{"formula": "a-(ZnO)0.72(GeO2)0.28", "xc": "r²SCAN+rVV10", "remark": "a learned potential made the glass", "ρ [g/cc]": 5.12}